{"formula": "amorphous Ge23Ga17Se60", "xc": "r²SCAN+rVV10", "remark": "a learned potential made the glass", "density [g/cm³]": 4.61}
{"formula": "non-crystalline As₃₆Se₃₆Ga₂₈", "xc": "r²SCAN+rVV10", "remark": "a learned potential made the glass", "density [g/cm³]": 4.87}
{"formula": "non-crystalline Hf₀.₉₁Zr₀.₀₉O₀.₈₈N₀.₇₅", "xc": "r²SCAN+rVV10", "remark": "a learned potential made the glass", "density [g/cm³]": 9.597, "Young's modulus [GPa]": 163.974, "mean coordination of the cations": 5.898, "mean bond length [Å]": 2.136, "formation energy [eV/atom]": -2.757}